Fe2Co4Pt9Al [P4/mmm, tetragonal] / r²SCAN / bulk elastic modulus 222 GPa
Cs2MgI2Br2 [I4/mmm, tetragonal] / r²SCAN / bulk elastic modulus 14 GPa
ScTi8O6 [P2/m, monoclinic] / r²SCAN / bulk elastic modulus 178 GPa
Zr3O [P321, trigonal] / PBEsol / bulk elastic modulus 140 GPa
TaReSi4 [P6422, hexagonal] / r²SCAN / bulk elastic modulus 224 GPa
Pr2Ni2Pb [Cmmm] / r²SCAN / bulk elastic modulus 70 GPa
NiPd4 [I4/m, tetragonal] / r²SCAN / bulk elastic modulus 178 GPa
Sc3TaFe8 [P-4m2, tetragonal] / r²SCAN / bulk elastic modulus 139 GPa
Tl2Ru2O7 [Fd-3m] / r²SCAN / bulk elastic modulus 174 GPa
CuIr15O36 [P2/m, monoclinic] / r²SCAN / bulk elastic modulus 163 GPa
TiIrO4 [Cmmm, orthorhombic] / r²SCAN / bulk elastic modulus 264 GPa
Mg3Co4GaSnGe3 [P4/nmm, tetragonal] / r²SCAN / bulk elastic modulus 92 GPa